Computed values

Formula & Case & Theory & Remark & Result \\
\hline
free-standing (001) slab of polar orthorhombic (Pca21) HfO$_2$ with 6 cation layers & bulk polarization along c, both surfaces with 2 HF adsorbed apiece per 26 Å² cell, surface polarity assigned as cleaved & one-shot HSE06 on r²SCAN+rVV10 orbitals and geometries & not checked against measurements; the film left that phase as it relaxed, and what it became depends on the search; rough, as the bare film leaves this phase & energy change from the bare film (per HF taken up, negative if favorable) -1.989 eV \\
vacuum-separated Hf$_{0.5}$Zr$_{0.5}$O$_2$ (100) slab containing 8 cation planes and constructed from the tetragonal structure (space group P42/nmc) & hkl relative to a 3.6 Å × 3.6 Å × 5.2 Å cell, alternating Hf and Zr cation planes, each surface covered with 1 H$_2$O per 37 Å² cell & LDA on r²SCAN+rVV10 geometries & the same calculation in r2SCAN+rVV10 missed its lab check; it may have no barrier to the lower form; rough, as the bare film leaves this phase; only metastable & energy change from the bare film (per H2O taken up, negative if favorable) -1.704 eV \\
free-standing (001) slab of polar orthorhombic (Pca21) ZrO$_2$ with 6 cation layers & polar along c, F⁻ addition (positive face) paired with O-to-F exchange (negative face), 1 of each per cell, in-plane area 27 Å² & HSE06 on r²SCAN+rVV10 geometries & not checked against measurements; rough, as the bare film leaves this phase & energy change from the bare film (per pair of charges put on the faces, taking up HF and giving off H2O, negative if favorable) -1.707 eV \\
free-standing (0001) film of 4 cation layers cut from hexagonal (P-3m1) La2O3 & 5 H$_2$O adsorbed per side per 53 Å², (2×2) surface unit cell, indices of the 3.9 × 3.9 × 6.1 Å bulk cell & LDA on r²SCAN+rVV10 geometries & the same calculation in r2SCAN+rVV10 missed its lab check; the film left that phase as it relaxed, and what it became depends on the search; the phase may yet survive in DFT & energy change from the bare film (per H2O taken up, negative if favorable) -1.580 eV \\